r²SCAN gives an O atom (bonded to 2 Ga and 1 Zn; 2.80 Å from the defect) at an O vacancy holding one H (charge -1; as H on metal; the missing O was bonded to 2 In and 2 Zn; nearest metals Zn at 1.7 Å, Zn at 1.9 Å, In at 2.7 Å, In at 2.7 Å and Ga at 3.2 Å) in amorphous phase of InGaZnO4 (270 K/ps quench) (remark: not checked against measurements; a learned potential made the glass; metals trap two of the electrons, and in HSE06 such forms are almost never as stable as charge +1; includes a lasting rearrangement of the glass; without the cell's charged background, about 0.2 eV higher per unit of positive charge; with the core hole its sign may differ) an initial-state O 1s binding-energy shift (relative to its element's mean in the defect-free film) of -0.34 eV and an initial-state O 1s binding-energy shift (relative to the same atom without the defect) of 0.24 eV.
r²SCAN+rVV10 gives α-quartz SiO2(0001), 9.7 geminal silanols/nm², after 0.7 OH/nm² were exchanged for F (A = 1.44 nm² per surface cell) a mean Bader charge before the modification (surface Si bonded to 1 F of the added atoms) of 3.35 e, a mean Bader charge after the modification (surface Si bonded to 1 F of the added atoms) of 3.36 e, a mean length of the intact back bonds to O before the modification (surface Si bonded to 1 F of the added atoms) of 1.620 Å and a mean length of the intact back bonds to O after the modification (surface Si bonded to 1 F of the added atoms) of 1.610 Å.
HSE06//r²SCAN+rVV10 gives HBr adsorbed on clean Si(100)-p(2×2) with tilted dimers, 3.4 molecules nm⁻² (A = 1.18 nm² per surface cell) (remark: r2SCAN+rVV10 missed its lab check on level shifts) a highest occupied level of the slab (relative to vacuum) of -6.14 eV and a lowest unoccupied level of the slab (relative to vacuum) of -4.31 eV.
transition-state theory on rev-vdW-DF2//r²SCAN+rVV10 gives bis(ethylbenzene)molybdenum adsorbed on a full inhibitor layer of bis(dimethylamino)dimethylsilane (bound by SiMe2(NMe2)2 → SiC4H12N* + C2H6N*; 1.3 per nm²) on clean tungsten (110) surface (1.48 nm² periodic slab, gas held at 10 Pa) (remark: not checked against measurements; a structure isn't fully relaxed; with estimated vibrations) a log10 of the equilibrium fractional coverage by the intact molecule, ignoring reactions (250 °C) of -8.8.
PBEsol ΔSCF on r²SCAN+rVV10 geometries predicts that a Hf atom (bonded to 10 C and 2 Cl, and to Ru of the surface) of intact adsorbed HfCp2Cl2 on adsorbate-free Ru(0001) (surface concentration Γ = 0.99 nm⁻²) (remark: not checked against measurements; at best metastable, as a reacted form is lower; less sure for a transition metal in a compound) has a core-level Hf 4f7/2 binding-energy shift (relative to Hf bonded to 2 Cl and 10 C in gaseous HfCp2Cl2, after adding the adsorbate-free surface's work function) of -0.79 eV.
r²SCAN with HSE06 band edges predicts that C_Hf in HfO2 in Pca21, orthorhombic (remark: the host's gap may be too narrow; the carriers probably lie mostly on the host's atoms) has a transition level above valence band (0/-2) of 4.07 eV and a transition level below conduction band (0/-2) of 2.01 eV.
harmonic transition-state theory on rev-vdW-DF2 predicts that cyclo[CCH(O)CHCHCHCH]* → cyclo[CCH(O)CCHCHCH]* + H* on Mo(111) (remark: this method missed its lab check on barriers) has a log10 of the forward rate constant in s⁻¹ (200 °C) of 5.6, a log10 of the forward rate constant in s⁻¹ (300 °C) of 7.0, a log10 of the forward rate constant in s⁻¹ (400 °C) of 8.0 and a log10 of the backward rate constant in s⁻¹ (300 °C, per site at unit coverages) of 4.4.
HSE06 on r²SCAN+rVV10 geometries gives a substrate-free Hf0.5Zr0.5O2 film with a thickness of 8 cation layers, cut parallel to the (011) plane of the polar Pca21 crystal (spontaneous polarization along c, Hf and Zr on alternating atomic planes, positive surface decorated with F⁻ and negative surface with H⁺, each at 1 per 37 Å²) (remark: not checked against measurements; sensitive to the arrangement of H; the k-mesh can miss a band edge) an electron affinity (from the bulk band edge, polarization's positive face) of 3.75 eV and an electron affinity (from the bulk band edge, polarization's negative face) of 1.08 eV.
transition-state theory on rev-vdW-DF2//r²SCAN+rVV10 predicts that the reaction N-H* + HfCl4 → N-HfCl3* + HCl at a full inhibitor layer of HCOOH (bound by HCOOH + NH2* → CHO2* + NH3; 4.3 per nm²) on amorphous Si3N4 with surface densities of 4.3 NH2 and 4.3 NH per nm² (1.16 nm² periodic slab, gas held at 10 Pa) (remark: not checked against measurements; its edge-sharing tetrahedra may be unusually reactive; one patch of a glass that a learned potential made; the slab has a lower form; with estimated vibrations) has a log10 of the net rate per site in s⁻¹, ignoring competing reactions (150 °C) of -7.4, a log10 of the net rate per site in s⁻¹, ignoring competing reactions (250 °C) of -3.7 and a log10 of the net rate per site in s⁻¹, ignoring competing reactions (350 °C) of -2.7.
RPBE gives Al-for-Si substitution at the (011) twin interface in TiSi2 with the C54 structure (1 solute atom per 1.13 nm², axes chosen with a < b < c) (remark: not checked against measurements; the fracture surfaces are metastable) a Rice-Wang change in the work of separation per solute atom (negative if embrittling) (solute at its most stable site on either fracture surface) of -0.24 eV.